Simulation summary

compound & space group & measured & theory & result \\
\hline
NaCl-type barium sulfide & - & bulk modulus = 55.1 GPa (diamond-anvil powder XRD) & DFT (r2SCAN) & K_0 45 GPa \\
In2TeS2 & I41md & - & hybrid DFT (HSE06) & calculated minimum direct energy gap 2.51 eV \\
KSi2O3N & P6322 & - & DFT (r2SCAN) & cell volume per atom 13.8 Å³ per atom \\
stibioclaudetite (SbAsO3) & P21/c & - & hybrid DFT (HSE06) & calculated minimum direct energy gap 4.59 eV \\